{"compound": "HfAuAg", "space_group": "I4mm, no. 107", "method": "DFT-PBEsol", "electronic DOS in a window of about ±0.4 eV centered on the Fermi energy [states/eV per atom]": 0.463}
{"compound": "Mo3VTeSSe6", "space_group": "Pm, no. 6", "method": "r2SCAN-L", "electronic DOS in a window of about ±0.4 eV centered on the Fermi energy [states/eV per atom]": 0.383}
{"compound": "LaIr2Al3", "space_group": "Cmcm, no. 63", "method": "DFT-r2SCAN", "electronic DOS in a window of about ±0.4 eV centered on the Fermi energy [states/eV per atom]": 0.439}
{"compound": "ScNi4Cu", "space_group": "F-43m, no. 216", "system": "neutral Cu antisite on the Sc site, 24 atoms/cell", "method": "optB88-vdW", "electronic DOS in a window of about ±0.4 eV centered on the Fermi energy [states/eV per atom]": 0.959}
{"compound": "RuPt2CuAl8", "space_group": "P422, no. 89", "system": "Fe on the Pt site (next to 8 Al and 2 Cu), 1/8 substitution", "method": "r2SCAN+rVV10", "remark": "doubtful: the cells may differ in a second way, such as a distortion that only some of them made, so their differences needn't come from the stated change", "electronic DOS in a window of about ±0.4 eV centered on the Fermi energy [states/eV per atom]": 0.366}
{"compound": "CaLaZnIn", "space_group": "F-43m, no. 216", "system": "Pb on the In site, 1/8 substitution", "method": "r2SCAN+SOC", "electronic DOS in a window of about ±0.4 eV centered on the Fermi energy [states/eV per atom]": 0.547}
{"compound": "ordered HfTaSe3.5Te0.5", "space_group": "Pm, no. 6", "system": "neutral interstitial Ta, 24 atoms/cell", "method": "HSE06+D3(BJ)", "electronic DOS in a window of about ±0.4 eV centered on the Fermi energy [states/eV per atom]": 0.226}
{"compound": "AuCu2Sn3", "space_group": "P-3m1, no. 164", "system": "Ge on the Sn site (site 2 of 3), 1/18 substitution", "method": "DFT-PBEsol", "electronic DOS in a window of about ±0.4 eV centered on the Fermi energy [states/eV per atom]": 0.321}
{"compound": "Fe3O4", "space_group": "Fd-3m", "method": "DFT-HSE06", "electronic DOS in a window of about ±0.4 eV centered on the Fermi energy [states/eV per atom]": 0.009, "maximum atom-resolved spin moment [Bohr magnetons]": 3.370, "measured": "ordered moment = 3.6 μB (single crystal, for Fe, 298 K, B (octahedral) site, possibly 1.2% Ti, room temperature uncertain)"}
{"compound": "ordered Ti5Ge1.5Si1.5", "space_group": "P-62m, no. 189", "method": "DFT (LDA)", "electronic DOS in a window of about ±0.4 eV centered on the Fermi energy [states/eV per atom]": 0.762}
{"compound": "Zr4CuC2N", "space_group": "R-3m", "system": "neutral N-on-C antisite, 32-atom cell", "method": "DFT-PBEsol", "remark": "doubtful: the cells may differ in a second way, such as a distortion that only some of them made, so their differences needn't come from the stated change", "electronic DOS in a window of about ±0.4 eV centered on the Fermi energy [states/eV per atom]": 0.489}
{"compound": "Sc9In3O2", "space_group": "P-3m1, no. 164", "system": "N on the O site, 1/4 substitution", "method": "DFT-PBEsol", "electronic DOS in a window of about ±0.4 eV centered on the Fermi energy [states/eV per atom]": 0.858}